Simulation summary

Compound; Space group; Method; Elastic constant C33 [GPa]; Elastic constant C44 [GPa]; Poisson's ratio (Hill average); Longitudinal speed of sound in a polycrystal [km/s]; Transverse speed of sound in a polycrystal [km/s]; Elastic Debye temperature [K]
PtS8Ti3; R-3m, no. 166; GGA-PBE; 73.01; 17.79; 0.253; 4.316; 2.481; 302.9
Pb2ZrTiO6; I4mm; GGA-PBE; 27.06; 28.17; 0.288; 3.227; 1.761; 239.5